crystal & symmetry & method & remark & maximum zone-center phonon frequency (no LO-TO splitting) [1/cm] \\
\hline
SnSiC$_2$ & R3m, #160 & DFT-PBE & without LO-TO splitting & 790 \\
TaSiC$_2$ & P6$_3$mc, #186 & MACE-MPA-0 (machine-learned potential) & without LO-TO splitting & 621 \\
Mg$_2$CdZnO$_4$ & P3m1, #156 & DFT-PBE & without LO-TO splitting & 603 \\
Fe$_3$Sn & Fm$\bar{3}$m, #225 & DFT-PBEsol & without LO-TO splitting & 256 \\
Sn$_2$Sb$_2$Se$_5$ & Cm, #8 & PET-MAD-S 1.6 (machine-learned potential) & without LO-TO splitting & 177 \\
Sn$_2$GeSeTe$_2$ & P3m1, #156 & DFT-PBEsol & without LO-TO splitting & 158 \\
SnSi$_3$C$_2$Ge$_2$ & P3m1, #156 & PET-OMat-S (machine-learned potential) & without LO-TO splitting & 720 \\
Ti2NbCN2 & Immm & SevenNet-l3i5 (machine-learned potential) & without LO-TO splitting & 677 \\
TiTaGe2Si2 & C2 & PET-OMAD-S (machine-learned potential) & without LO-TO splitting & 367 \\
Ga$_3$PAsSb & Imm2, #44 & DFT-PBEsol & without LO-TO splitting & 331 \\
GaAl$_4$As$_3$Sb$_2$ & R3m, #160 & PET-OMat-S (machine-learned potential) & without LO-TO splitting & 357 \\
Pb3CdS4 & R-3m & PET-OMat-S (machine-learned potential) & without LO-TO splitting & 236 \\